Calculated properties

Q: What does HSE06 give for an O vacancy near the SiO2/4H-SiC interface on the polar basal-plane faces (0.7 Å into a-SiO2 from interface 2, SiO2/4H-SiC(000-1) (C face)) (remark: one site in one model; shallow levels aren't counted)?
A: The equilibrium defect charge for any Fermi-level position in the band gap of 4H-SiC is 0.00 e.